We ran DFT-r2SCAN on filled skutterudite LaRu4As12 and found that its permittivity at 633 nm (ε1) is 23 and its permittivity at 633 nm (ε2) is 14. We ran DFT-r2SCAN on CsCl-type HfOs and found that its permittivity at 633 nm (ε1) is 23 and its permittivity at 633 nm (ε2) is 17. We ran DFT-r2SCAN on monoclinic Hf3Zr4P8 (C2/m) and found that its permittivity at 633 nm (ε1) is 1.2 and its permittivity at 633 nm (ε2) is 12. We ran DFT-r2SCAN on monoclinic Cu2AgGa8 (C2/m) and found that its permittivity at 633 nm (ε1) is -28 and its permittivity at 633 nm (ε2) is 29. We ran DFT-r2SCAN on tetragonal LaIn2Ga (P4/mmm) and found that its permittivity at 633 nm (ε1) is -20 and its permittivity at 633 nm (ε2) is 25. When cubic SrLaAgIn (F-43m) is calculated with DFT-r2SCAN, the permittivity at 633 nm (ε1) is -2.7 and the permittivity at 633 nm (ε2) is 20. We ran DFT-r2SCAN on tetragonal CoNiPt4 (P4/mmm) and found that its permittivity at 633 nm (ε1) is -16 and its permittivity at 633 nm (ε2) is 25. When orthorhombic Ca3Ni3Ga8 (Immm) is calculated with DFT-r2SCAN, the permittivity at 633 nm (ε1) is -2.7 and the permittivity at 633 nm (ε2) is 20. When orthorhombic Sc5HfPt6 (Immm) is calculated with DFT-r2SCAN, the permittivity at 633 nm (ε1) is -6.3 and the permittivity at 633 nm (ε2) is 7.5. When Mg6PtIn2 (P-62m) is calculated with DFT-r2SCAN, the permittivity at 633 nm (ε1) is -22 and the permittivity at 633 nm (ε2) is 24. When monoclinic Y3Pt2Ge4 (C2/m) is calculated with DFT-r2SCAN, the permittivity at 633 nm (ε1) is 0.90 and the permittivity at 633 nm (ε2) is 16. We ran DFT-r2SCAN on NbVGaC (P-3m1) and found that its permittivity at 633 nm (ε1) is 8.8 and its permittivity at 633 nm (ε2) is 20. When cubic Mg2Ni6C (Fm-3m) is calculated with DFT-r2SCAN, the permittivity at 633 nm (ε1) is -5.8 and the permittivity at 633 nm (ε2) is 13. When orthorhombic Nb5Rh (Cmmm) is calculated with DFT-r2SCAN, the permittivity at 633 nm (ε1) is -13 and the permittivity at 633 nm (ε2) is 36. We ran DFT-r2SCAN on tetragonal Y2ScAlO (P4/mmm) and found that its permittivity at 633 nm (ε1) is -0.69 and its permittivity at 633 nm (ε2) is 28. When monoclinic SrPd2Bi3 (C2/m) is calculated with r2SCAN+rVV10, the permittivity at 633 nm (ε1) is -7.3 and the permittivity at 633 nm (ε2) is 19. When cubic Ba2CaRuO6 (Fm-3m) is calculated with DFT-r2SCAN, the permittivity at 633 nm (ε1) is 7.9 and the permittivity at 633 nm (ε2) is 3.9. We ran DFT-r2SCAN on tetragonal TaNb14Ga (P4/mmm) and found that its permittivity at 633 nm (ε1) is -12 and its permittivity at 633 nm (ε2) is 22. We ran DFT-r2SCAN on tetragonal LaSc4Ag5 (P4/mmm) and found that its permittivity at 633 nm (ε1) is -2.5 and its permittivity at 633 nm (ε2) is 7.6. We ran DFT-r2SCAN on tetragonal ordered NiRhAs0.5P0.5 (P4mm) and found that its permittivity at 633 nm (ε1) is 7.4 and its permittivity at 633 nm (ε2) is 24. When Pt2PdIn (I-4m2) is calculated with DFT-r2SCAN, the permittivity at 633 nm (ε1) is -4.2 and the permittivity at 633 nm (ε2) is 23. We ran DFT-r2SCAN on rhombohedral SrRh2PdGa4 (R-3m) and found that its permittivity at 633 nm (ε1) is -6.7 and its permittivity at 633 nm (ε2) is 14. When orthorhombic PdIrTe3 (Cmc21) is calculated with DFT-r2SCAN, the permittivity at 633 nm (ε1) is 4.0 and the permittivity at 633 nm (ε2) is 15. When HgSbAs (R3m) is calculated with r2SCAN+rVV10, the permittivity at 633 nm (ε1) is 22 and the permittivity at 633 nm (ε2) is 13.